Calculations on rhombohedral scandium titanium nitride Sc$_8$Ti$_7$N$_{14}$ in R$\bar{3}$m with r2SCAN yield a shear elastic modulus of 164 GPa and an elastic modulus of 399 GPa.
Calculations on shcherbinaite (vanadium pentoxide) with r2SCAN+rVV10 yield an E$_f$ of -2.5 eV per atom. Measurements on V2O5 (Pmmn) find a formation enthalpy of -2.3076 eV/atom (298 K).
With HSE06, we obtain for orthorhombic yttrium zinc telluride Y$_2$ZnTe$_4$ in Pnma a mean atomic volume of 34 A^3/atom.
Calculations on trigonal hafnium tantalum tin carbide Hf$_6$Ta$_3$Sn$_4$C$_6$ in P$\bar{3}$m1 with LDA yield a D$_{calc}$ of 12.55 g cm⁻³, an energy above the convex hull of competing phases of 5 meV/atom and a N(E$_F$) of 0.31 per eV per atom.
Calculations on tetragonal V-Ni-Cu-Zn compound VNi$_{12}$CuZn$_2$ in P4/mmm with r2SCAN yield a shear elastic modulus of 95 GPa and an elastic modulus of 247 GPa.
With r2SCAN+rVV10, we obtain for monoclinic rhodium titanium telluride RhTi$_4$Te$_{10}$ in C2/m an E$_f$ of -0.7 eV per atom.
Calculations on the (310) surface of Pb2TiOF6 in C2/m with r2SCAN (remark: perhaps lowered by a distortion) yield a surface energy σ of 0.3 J m-2.
Calculations on tetragonal lithium cadmium vanadium selenide Li$_3$Cd$_{28}$VSe$_{32}$ in P$\bar{4}$2m with r2SCAN+rVV10 yield a K$_0$ of 47 GPa.
With r2SCAN, we obtain for orthorhombic K$_2$Li$_2$BaNiAs$_2$S$_2$ in Pmma an E$_f$ of -1.2 eV per atom.
With r2SCAN, we obtain for the (0001) face of trigonal GeSi$_{11}$C$_{12}$ in P31m (remark: may be polar) a surface energy σ of 3.7 J m-2.
With r2SCAN+rVV10, we obtain for T12-germanium an E$_f$ of 0.0 eV per atom.
Calculations on tetragonal BaThSc$_2$PtGeN in P4/nmm with r2SCAN yield a magnetic moment of 0.0 Bohr magnetons per atom.
With r2SCAN, we obtain for monoclinic Mg$_4$Zr$_4$Ta$_2$Mo$_6$In$_2$C$_9$ in C2/m an E$_f$ of -0.5 eV per atom.
With r2SCAN, against HSE06's band edges, we obtain for the Li$_\text{Zn}$ defect in monoclinic K$_8$Zn$_{11}$GeS$_{16}$ in C2 an acceptor level above the VBM of 1.12 eV and a deepest defect transition level, from the nearer of the VBM and CBM of 1.12 eV.
With r2SCAN, we obtain for hexagonal strontium copper gallium phosphide Sr$_2$CuGa$_2$P$_3$ in P$\bar{6}$m2 a D$_{calc}$ of 4.47 g cm⁻³, an energy above the convex hull of competing phases of 18 meV/atom and a cohesive energy of 3.76 eV per atom.
Calculations on monoclinic La$_2$Sc$_2$SnSiO in C2/m with r2SCAN yield a shear elastic modulus of 50 GPa and an elastic modulus of 123 GPa.
With r2SCAN, we obtain for Co2Pt3Ge3 in Pbam a largest local moment of 1.76 μB, a μ_0M_s of 0.00 T, a magnitude of the spin polarization at the Fermi level of 0.00 % and an energy of the lowest non-ferromagnetic order relative to the ferromagnetic state of -30 meV per magnetic atom.
Calculations on the (001) face of monoclinic Sr$_2$CaWO$_6$ (against: GaN) with band alignment (HSE06, as a correction to r2SCAN) (remark: from the mean of two faces 1.3 eV apart; about 1.7 eV more on a face of like energy) yield an E$_v$(GaN) − E$_v$ at the HSE06 level of -0.23 eV.
With HSE06+D3, we obtain for rhombohedral SnS (tin monosulfide) in R$\bar{3}$m a calculated energy gap of 0.6 eV. In the lab, SnS (Pnma) shows a band gap of 1.1 eV.
With r2SCAN, we obtain for cubic ordered Mg$_3$As$_{1.5}$P$_{0.5}$ in Ia$\bar{3}$ a mean atomic volume of 23 A^3/atom.
Calculations on orthorhombic palladium platinum germanide Pd$_2$PtGe in Pnma with r2SCAN yield a shear elastic modulus of 44 GPa and an elastic modulus of 122 GPa.
With r2SCAN, we obtain for monoclinic K$_2$Mo$_2$O$_7$ (potassium dimolybdate) in C2/m a D$_{calc}$ of 2.86 g cm⁻³, an energy above the convex hull of competing phases of 32 meV/atom and a cohesive energy of 5.20 eV per atom.
Calculations on the (101) face of orthorhombic Sc-Zr-Ni-Sn compound Sc$_3$Zr$_2$Ni$_5$Sn$_5$ in Imm2 (no spin) with r2SCAN yield a surface energy σ of 1.6 J m-2.
Calculations on tetragonal CaY$_2$MgAl$_2$Hf$_2$O$_{12}$ in I$\bar{4}$2d with r2SCAN yield an E$_f$ of -3.6 eV per atom.
Calculations on orthorhombic Li$_5$AlO$_4$ (pentalithium aluminate) in Pmmn with r2SCAN yield a self-trapping energy E$_{ST}$ of a hole of 0.93 eV and a depth of the hole polaron level of 2.34 eV.
Calculations on tetragonal molybdenum cadmium boride Mo$_2$CdB$_2$ in I$\bar{4}$m2 with r2SCAN yield a calculated energy gap of 0.0 eV.
Calculations on the V$_\text{C}^{0}$ defect in rhombohedral hafnium tantalum carbide HfTaC$_2$ in R$\bar{3}$m (C-rich) with r2SCAN yield a defect formation energy of 1.2 eV.
With r2SCAN+U, we obtain for triclinic W$_7$SbO$_{24}$ in P$\bar{1}$ a calculated energy gap of 0.0 eV.
With r2SCAN, we obtain for the (111) face of orthorhombic TaW$_2$Co$_2$NiB$_3$ in Pnma (no spin) a surface energy σ of 3.8 J m-2.
With r2SCAN+U, we obtain for triclinic lanthanum copper cobalt oxide La$_{12}$Cu$_{11}$CoO$_{36}$ in P$\bar{1}$ a D$_{calc}$ of 7.21 g cm⁻³.
Calculations on trigonal PbAl$_2$Si$_2$O$_8$ in P$\bar{3}$ with HSE06 yield a calculated energy gap of 5.7 eV.
With r2SCAN, we obtain for tetragonal Hf-Zr-Al compound Hf$_2$ZrAl in I4/mmm an E$_f$ of -0.2 eV per atom.